Si-terminated TaSi2(10-12) slab with Sc substituted at one Si site 4.2 Å below the surface / rev-vdW-DF2 (remark: this method missed its lab check on pure metals) / substitution energy of Sc for Si relative to bulk Sc and bulk Si 1.25 eV
the gas-phase protolysis NbH3Cp2 + HCl → NbH2Cp2Cl + H2 / ωB97X-D3(BJ) / activation entropy ΔS‡ at 298 K and 1 bar for the singlet pathway from isolated reactants -128.5 J/(mol K) / ΔZPE‡ (singlet, relative to separated reactants) 3.4 kJ mol⁻¹
zinc blende ZnTe, (H_i + Cl_Te) complex, energetically preferred configuration in each charge state / HSE06 (remark: the pair may not be bound; not checked against measurements) / lowest principal value of the defect elastic dipole, q = +2, Fermi energy at the valence-band maximum (expansion positive) 7.8 eV / intermediate principal value of the elastic dipole tensor (positive = expansive) for charge state +2, Fermi level at the VBM 9.1 eV / largest principal elastic dipole component, q = +2, Fermi level referenced to and set at the VBM (positive sign for lattice dilation) 10.2 eV
α-cristobalite SiO2(101) with 4.9 NH2 per 100 Å², etch step (*O)3Si(NH2) + HF(g) + H2O(g) → (*O)2SiF(NH2) + *OH + H2O(g) (HF breaking the Si-O back bond, with H2O as the proton's relay), cell area 1.63 nm² / HSE06-D3(BJ)//r2SCAN+rVV10 (remark: not checked against measurements; a better way to the gas may need less; the surface is metastable, as it has a lower form) / desorption energy of the gas-phase product 0.63 eV
reaction Ni(CH2CHCH2)(Cp)* → Ni(CH2CHCH2)* + (Cp)* on Ni/Si-terminated NiSi(111) precovered with 7.8 Ni per nm², supercell area of 1.16 nm² / harmonic transition-state theory on r2SCAN+rVV10//rev-vdW-DF2 (remark: the same calculation in rev-vdW-DF2 missed its lab check on clean surfaces' barriers; an adsorbed state may be short-lived; only an estimate, as no saddle converged; may be too fast, as any rise to the separated fragments isn't counted) / log10 of the forward rate coefficient in s⁻¹ at 200 °C 11.7 / log10 of the forward rate coefficient in s⁻¹ at 300 °C 11.9 / log10 of the forward rate coefficient in s⁻¹ at 400 °C 12.1
monoclinic ZrO2 (P21/c), Mn on Zr's site, net spin 4 μB at charge +1 and 3 μB at charge 0 / HSE06 (remark: the spin is unsure; the host itself traps this carrier about as well) / trap level E_t − E_v (+/0) 0.66 eV / trap depth E_c − E_t (+/0) 4.63 eV
β-Si3N4(0001) with 6.0 NH2 and 6.0 NH per nm², band of the Ru-C stretch of CH bonded to two C and Ru (mixed with the Ru-C stretch of C bonded to three C and Ru; one mode per cell) at the reacting site after the step N-H* + Ru(EtCp)(dmpd) → N-Ru(EtCp)* + Hdmpd (dmpd = 2,4-dimethylpentadienyl), 1.5 nm² cell / PBEsol (remark: not checked against measurements; the product may have lower forms; less sure, as it couples to atoms that were held) / infrared intensity per cell for polarization perpendicular to the surface 4.4 km/mol
bixbyite In2O3 (Ia-3), Sn on In's site next to a vacancy of In, on the In site with 6 O neighbours at a mean 2.18 Å and the In site with 6 O neighbours at a mean 2.19 Å, net spin 2 μB at charge +2 and 1 μB at charge +1 / HISS (remark: such values missed their lab check) / full width at half maximum of the emission band at 0 K for electron capture at charge +2 0.50 eV
monoclinic ordered In0.125Al0.875N (Cm), Na_Al center, atomically ordered alloy, substitution at the 2a Wyckoff site, 4 neighbouring N atoms, average site–N distance 1.91 Å / DD-RSH-CAM (remark: a further charge may be stable) / lowest charge state that is stable -2 e
adsorbed SiH3N(CH3)2 on the silicon-terminated (111) surface of CoSi2 already bearing 6.3 CH2CHCH2 per square nanometer, supercell area of 1.12 nm² / optB88-vdW//rev-vdW-DF2 (remark: the same calculation in rev-vdW-DF2 missed its lab check on clean surfaces; the surface itself rearranges; the search may have missed a lower arrangement of the layer) / E_ad (negative = bound) -0.57 eV
(001) germanium with a nitrided GeO2 dielectric, O atom (bonded to 1 P at 1.60 Å and 1 Ge at 1.75 Å with an angle of 141°; bonded to the added P; 3.5 Å into the amorphous GeO2 from the interface) at a Ge dangling bond (backed by three O) with P in place of the Ge (charge 0; 5.1 Å into the amorphous GeO2 from the interface) in a stack / r2SCAN ΔSCF on HSE06 geometries (remark: atoms' shifts narrowly missed their lab check; one small model of the interface) / ΔE_B(O 1s) relative to the same atom in the defect-free system 0.43 eV
an α-In2Se3-type monolayer of Al2Te3, in a form that is polar, but stacked as AbBaC, on its own relaxed lattice / r2SCAN+rVV10 (remark: not checked against measurements) / total-energy difference E − E(polar) 2.75 meV per 5-atom cell
orthorhombic disilicon dinitride oxide (Cmc21), (F_O + F_O) complex, energetically preferred configuration in each charge state / HSE06 (remark: the pair may not be bound; not checked against measurements) / relaxation volume for q = +2, E_F at the VBM -1.3 Å3 / relaxation volume in charge state +2 with the Fermi level at the conduction band minimum 17.3 Å3 / dΔE_f/dε for (001) in-plane biaxial strain (positive in tension), q = +2, ε_F = 0 at the VBM 55 meV/% / strain derivative of the defect formation energy under uniaxial tension along [100], charge state +2, Fermi level at the VBM 98 meV/%
silicon (100) surface (2×1) whose dimers each carry one hydrogen atom and one NH2 group, with all the groups on the same side of the row, Si atom (in SiH3; bonded to 3 H, and to Si of the surface) of reacted Si2H6 (split into H5NSi (with NH2 from the slab, with no bond to the surface) and SiH3 (on Si)), θ = 0.85 nm⁻² / r2SCAN ΔSCF on r2SCAN+rVV10 geometries (remark: its lab check passed, but had no case like this; other products may be lower) / E_B(Si 2p3/2) (adsorbate-free surface E_vac = 0, calibrated to one experimental line) 104.24 eV / Si 2p3/2 chemical shift referenced to the substrate's own Si 2p3/2 line 1.00 eV / initial-state component of the Si 2p3/2 binding energy shift with respect to the substrate line -0.09 eV / final-state relaxation term in BE(Si 2p3/2) − BE(substrate Si 2p3/2) 1.09 eV
cubic Y2O3 (Ia-3), Al on Y's site next to F on O's site, charge 0, C1 symmetry, local vibrational mode: the 2nd highest of 2, mostly of atoms other than the defect's Al and F / r2SCAN (remark: may lie within the host's longitudinal optical band) / normalised kinetic energy distribution (KED) weight of the O atom contributing more to the mode out of 2 nearby 0.30 / fraction of the mode's kinetic energy on one O atom 1.82 Å from the defect Al atom 0.17 / normalised kinetic energy distribution (KED) weight of the O atom contributing less to the mode out of 2 nearby 0.09 / mode kinetic energy fraction on the defect Al 0.07 / fraction of the mode's kinetic energy on one O atom 1.85 Å from the defect Al atom 0.07 / fraction of the mode's kinetic energy on one O atom 1.84 Å from the defect Al atom 0.04
the reaction Hf(NH2)Br4* → Hf(NH2)Br3* + Br* on Hf/N-terminated HfN(100) / optB88-vdW//rev-vdW-DF2 (remark: the same calculation in rev-vdW-DF2 missed its lab check) / reaction barrier measured from the adsorbed reactant 0.46 eV